AsBiK$_4$Na$_2$ (P$\bar{6}$m2), sulfur substituting for arsenic, site fraction 1/4 by SOGGA (remark: doubtful) -> net spin magnetisation per cell 0.246 Bohr magnetons, highest spin moment of any atom 0.008 Bohr magnetons
Cd3ZnS4 (Amm2), neutral Cd vacancy (site 1 of 2), 32-atom cell by LDA -> net spin magnetisation per cell 0.000 Bohr magnetons, highest spin moment of any atom 0.000 Bohr magnetons
BSF (Amm2), Br substituting for S, 1 in 8 by MS-B86bl (remark: doubtful: the moment doesn't fit the electron count, so bands are partly filled on this k-mesh) -> net spin magnetisation per cell 0.596 Bohr magnetons, highest spin moment of any atom 0.089 Bohr magnetons
Cl$_7$Mo$_2$O$_2$Tl (P$\bar{1}$), scandium substituting for molybdenum (5-fold site), site fraction 1/8 by GGA-PBEsol -> net spin magnetisation per cell 5 Bohr magnetons
Mg$_4$SSe$_3$ (Pmn2$_1$), arsenic substituting for sulfur, site fraction 1/8 by r²SCAN -> net spin magnetisation per cell 1 Bohr magnetons, highest spin moment of any atom 0.425 Bohr magnetons
HKRb$_2$Te (P4/mmm), bismuth substituting for tellurium, site fraction 1/8 by r²SCAN -> net spin magnetisation per cell 1 Bohr magnetons, highest spin moment of any atom 0.691 Bohr magnetons
OS$_2$Y$_2$ (P2$_1$/c), iodine substituting for sulfur (5-fold site), site fraction 1/16 by r²SCAN+rVV10 -> net spin magnetisation per cell 0.999 Bohr magnetons, highest spin moment of any atom 0.049 Bohr magnetons
M'-O$_4$TaY, scandium substituting for tantalum, site fraction 1/4 by GGA-PBEsol -> net spin magnetisation per cell 2 Bohr magnetons, highest spin moment of any atom 0.517 Bohr magnetons
Cd$_4$Mg$_2$SeTe$_5$ (Pmm2), neutral vacant cadmium site (site 3 of 4), supercell size: 24 atoms by LDA (remark: doubtful: the moment doesn't fit the electron count, so bands are partly filled on this k-mesh) -> net spin magnetisation per cell 0.612 Bohr magnetons, highest spin moment of any atom 0.164 Bohr magnetons
Ag$_2$GeHgS$_3$Te (Cm), bismuth substituting for tellurium, site fraction 1/4 by MS1 (remark: doubtful: the moment doesn't fit the electron count, so bands are partly filled on this k-mesh) -> net spin magnetisation per cell 0.857 Bohr magnetons, highest spin moment of any atom 0.229 Bohr magnetons
Ga3AlSb4 (Pm), Ni substituting for Al, 1 in 4 by GGA-PBEsol (remark: doubtful) -> net spin magnetisation per cell 0.000 Bohr magnetons, highest spin moment of any atom 0.000 Bohr magnetons
O$_7$P$_2$V (P2$_1$), chromium substituting for vanadium, site fraction 1/4 by r²SCAN -> net spin magnetisation per cell 5 Bohr magnetons, highest spin moment of any atom 2.470 Bohr magnetons